Computed values

| crystal | system | theory | remark | formation energy (charge 0) [eV] | formation energy (charge -1) [eV] | formation energy (charge -2) [eV] |
|---|---|---|---|---|---|---|
| near-interface oxygen interstitial in a-HfO2/ML-MoS2 | 0.0 Å into the monolayer MoS2 from interface 2, bonded to 1 Hf + 1 S at charge 0, bonded to 1 Hf + 1 S at charge -2, Fermi level at the VBM of monolayer MoS2, against O2 molecules | HISS | one site in one model; includes a wider rearrangement of the stack; not converged with the cell's size; not checked against measurements | -0.67 | 1.42 | 3.42 |